First-principles data

ZrTa4C5 in C2/m, (100) surface, 9.1 Å film / DFT (r2SCAN) / density of states within about 0.2 eV of the Fermi level: 0.376 states/eV per atom
PtPdSi2 in Pmn21, (010) surface, 16.6 Å film / DFT (PBEsol) / density of states within about 0.2 eV of the Fermi level: 0.364 states/eV per atom